YNb3O6 (R32) | DFT (r2SCAN) | bulk modulus B 170 GPa
LaAl (Pm-3m, no. 221) | DFT (r2SCAN) | bulk modulus B 51 GPa
HfZr2Se4 (Pnnm) | r2SCAN+rVV10 | bulk modulus B 91 GPa
TaIr$_{12}$In$_3$B$_2$ (P-4m2, no. 115) | DFT (r2SCAN) | bulk modulus B 284 GPa
Cs$_2$RbFeBr$_5$F (Cm, no. 8) | r2SCAN+U | bulk modulus B 16 GPa
CaAl$_2$F$_8$ (P2$_1$/m, no. 11) | DFT (r2SCAN) | bulk modulus B 64 GPa
LuCuO$_3$ (Pna2$_1$, no. 33) | r2SCAN+U | bulk modulus B 162 GPa
Ti$_3$VFe$_2$C (Fd-3m, no. 227) | DFT (r2SCAN) | bulk modulus B 150 GPa
Zr2MoN3 (Cmcm) | DFT (r2SCAN) | bulk modulus B 289 GPa
AgMnF6 (P-1, #2) | r2SCAN+U | bulk modulus B 34 GPa
Ba$_2$Ni$_{17}$ (R-3m, no. 166) | DFT (r2SCAN) | bulk modulus B 119 GPa
CoNi$_4$PdB$_2$ (Pmn2$_1$, no. 31) | DFT (PBEsol) | bulk modulus B 248 GPa
CdZn$_4$Te$_5$ (I-4m2, no. 119) | DFT (r2SCAN) | bulk modulus B 48 GPa
CdMn$_3$Ti$_2$O$_8$ (Imm2, no. 44) | r2SCAN+U | bulk modulus B 150 GPa
Ni$_2$Pd$_{13}$ (P-1, no. 2) | DFT (r2SCAN) | bulk modulus B 181 GPa
MnIr$_2$B$_2$ (P-3m1, no. 164) | DFT (r2SCAN) | bulk modulus B 207 GPa